Simulation summary

carbon dioxide [P4_2/mnm, No. 136]; r2SCAN+D3(BJ); shear modulus (Hill average): 4.68 GPa; Young's modulus (Hill average): 12.02 GPa; elastic constant C11: 10.70 GPa; elastic constant C12: 7.87 GPa; elastic constant C13: 8.26 GPa; vs experiment: CO2 (solid, Pa-3): Young's modulus 13.12 GPa (80 K)
Rb2NaNbO4 [I-42m, No. 121]; DFT-PBEsol; shear modulus (Hill average): 4.85 GPa; Young's modulus (Hill average): 13.89 GPa; elastic constant C11: 36.39 GPa; elastic constant C12: 26.61 GPa; elastic constant C13: 29.77 GPa
Au3Cu2 [R-3m, No. 166]; EAM (force field); shear modulus (Hill average): 30.68 GPa; Young's modulus (Hill average): 86.36 GPa; elastic constant C11: 208.7 GPa; elastic constant C12: 135.1 GPa; elastic constant C13: 123.6 GPa; elastic constant C33: 216.8 GPa
Mg2Cu [Fm-3m, No. 225], same cell size and shape as Mg2Ni; EAM (force field); shear modulus (Hill average): 3.08 GPa; Young's modulus (Hill average): 9.01 GPa; elastic constant C11: 52.01 GPa; elastic constant C12: 33.89 GPa; elastic constant C44: 1.19 GPa; Poisson's ratio (Hill average): 0.462
ordered SrS0.25Se0.75 [Cmmm, No. 65], same cell size and shape as Ba4SSe3; DFT-PBEsol; shear modulus (Hill average): 19.92 GPa; Young's modulus (Hill average): 45.56 GPa; Poisson's ratio (Hill average): 0.144; longitudinal speed of sound in a polycrystal: 3.571 km/s; transverse speed of sound in a polycrystal: 2.304 km/s
La2NSeF [C2/m]; PET-MAD-S 1.6 (machine-learned potential); shear modulus (Hill average): 28.50 GPa; Young's modulus (Hill average): 74.17 GPa; Poisson's ratio (Hill average): 0.301; longitudinal speed of sound in a polycrystal: 4.143 km/s; transverse speed of sound in a polycrystal: 2.210 km/s; elastic Debye temperature: 261.6 K
SrTeWO6 [P3, No. 143]; DFT-PBEsol; shear modulus (Hill average): 28.36 GPa; Young's modulus (Hill average): 73.50 GPa; elastic constant C11: 140.0 GPa; elastic constant C12: 85.69 GPa; elastic constant C13: 32.60 GPa
SrMnGa3 [Pm-3m, No. 221]; SevenNet-l3i5 (machine-learned potential); shear modulus (Hill average): 22.95 GPa; Young's modulus (Hill average): 61.87 GPa; Poisson's ratio (Hill average): 0.348; longitudinal speed of sound in a polycrystal: 4.258 km/s; transverse speed of sound in a polycrystal: 2.056 km/s; elastic Debye temperature: 247.4 K
Sr3NiN3 [Cmcm, No. 63]; MACE-MPA-0 (machine-learned potential); shear modulus (Hill average): 28.96 GPa; Young's modulus (Hill average): 74.83 GPa; Poisson's ratio (Hill average): 0.292; longitudinal speed of sound in a polycrystal: 4.521 km/s; transverse speed of sound in a polycrystal: 2.450 km/s; elastic Debye temperature: 311.3 K
Pd7Au2 [P-31m, No. 162]; SevenNet-l3i5 (machine-learned potential); shear modulus (Hill average): 41.87 GPa; Young's modulus (Hill average): 115.5 GPa; elastic constant C11: 228.7 GPa; elastic constant C12: 130.2 GPa; elastic constant C13: 119.0 GPa; elastic constant C33: 247.4 GPa
Ba2Ir2Al7Tl [P2/m, No. 10]; MACE-MPA-0 (machine-learned potential); shear modulus (Hill average): 29.31 GPa; Young's modulus (Hill average): 75.71 GPa; Poisson's ratio (Hill average): 0.292; longitudinal speed of sound in a polycrystal: 3.957 km/s; transverse speed of sound in a polycrystal: 2.146 km/s; elastic Debye temperature: 251.1 K
Ta7Co [I4/mmm, No. 139]; PET-OMat-S (machine-learned potential); shear modulus (Hill average): 51.67 GPa; Young's modulus (Hill average): 142.1 GPa; elastic constant C11: 258.4 GPa; elastic constant C12: 159.2 GPa; elastic constant C13: 152.8 GPa; elastic constant C33: 253.6 GPa
La3RhPd2Ga3 [P-62m, No. 189]; PET-OMAD-S (machine-learned potential); shear modulus (Hill average): 25.53 GPa; Young's modulus (Hill average): 69.43 GPa; elastic constant C11: 110.4 GPa; elastic constant C12: 52.03 GPa; elastic constant C13: 76.57 GPa; elastic constant C33: 127.2 GPa
RuRh2Ga3 [P4/mmm, No. 123]; MACE-MPA-0 (machine-learned potential); shear modulus (Hill average): 78.47 GPa; Young's modulus (Hill average): 206.9 GPa; elastic constant C11: 290.8 GPa; elastic constant C12: 141.2 GPa; elastic constant C13: 137.1 GPa; elastic constant C33: 297.6 GPa
FeCoAl2 [I4_1/amd, No. 141]; EAM (force field); shear modulus (Hill average): 37.74 GPa; Young's modulus (Hill average): 102.2 GPa; highest zone-centre vibration of the computed cell: 344.7 cm⁻¹; energy relative to the P4/mmm order with 33% unlike pairs: -1.925 meV/atom; Poisson's ratio (Hill average): 0.354; longitudinal speed of sound in a polycrystal: 5.607 km/s
Al2W5 [R-3m]; EAM (force field); shear modulus (Hill average): 92.79 GPa; Young's modulus (Hill average): 245.0 GPa; elastic constant C11: 356.4 GPa; elastic constant C12: 162.1 GPa; elastic constant C13: 157.3 GPa; elastic constant C33: 377.4 GPa